As measured, Y2O3 (Ia-3) has an electronic permittivity of 3.7 (square of refractive index). According to PBE0, monoclinic yttria [C2/m] has an electronic contribution to the dielectric constant of 3.81, a min. optical phonon freq. (Γ point) of 92 1/cm and a frequency of the highest optical mode at the Γ point (LO–TO splitting included) of 653 1/cm.
According to G0W0 with spin-orbit coupling, PbSn3O8 [P3_221] has a computed bandgap energy of 2.97 eV.
According to r2SCAN, BeSnAsP [Cc] has an average volume per atom of 21.1 Å³/atom.
According to r2SCAN, TaV2W2Si10 [I4/mmm] has a ρ of 7.76 g/cm3, an E_hull (compound itself excluded from the hull) of 46 meV atom⁻¹, a cohesive energy of 5.68 eV atom⁻¹ and a total density of states (TDOS) at EF of 0.25 per eV per atom.
According to r2SCAN, the (201) surface of OsGe [P213] has a specific surface energy of 1.88 J/m2.
At the HSE06 level, CdIn4P4S [R3m] shows a smallest vertical energy difference, up to 5 eV, between the electron band and the next band near the conduction band edge in HSE06 of 0.66 eV.
At the r2SCAN level, chalcopyrite MgSiP2 [I-42d] shows a maximum directional lattice thermal conductivity at room temperature from the Boltzmann transport equation with r2SCAN of 26.69 W/m·K.
According to r2SCAN, YScS2 [R-3m] has a ρ of 4.24 g/cm3, an E_hull (compound itself excluded from the hull) of 20 meV atom⁻¹ and a total density of states (TDOS) at EF of 0.49 per eV per atom.